Computed values

crystal & space group & functional & remark & result \\
\hline
SrSn4Te5 & Immm & HSE06 + spin-orbit coupling & - & σc/τ (undoped, 300 K) 4.2e-05 ×10¹⁸ per Ω m s; σc/τ (undoped, 600 K) 0.014 ×10¹⁸ per Ω m s; σc/τ (undoped, 900 K) 0.14 ×10¹⁸ per Ω m s \\
Hg3CdSe4 & Pmn21 & r2SCAN + spin-orbit coupling & The undoped crystal's own electrons and holes change the coefficient by 10 μV/K or more up to 10¹⁹ per cm³ at 300 K, up to 10²⁰ at 600 K and up to 10²⁰ at 900 K, and the second set's often at heavier doping and lower temperature too. Those values, of which some even have their sign reversed, hang on the gap, and on giving electrons and holes the same relaxation time. r2SCAN can close a real gap. HSE06 gives these bands a gap of 0.21 eV & intrinsic σ/τ at 300 K 0.62 ×10¹⁸ per Ω m s; intrinsic σ/τ at 600 K 1.6 ×10¹⁸ per Ω m s; intrinsic σ/τ at 900 K 2.9 ×10¹⁸ per Ω m s \\